DFT results

Q: What does PBEsol give for SnSi2CGe2 in P3m1 (remark: doubtful)?
A: The density of states within about 0.4 eV of the Fermi energy is 0.149 states/eV per atom.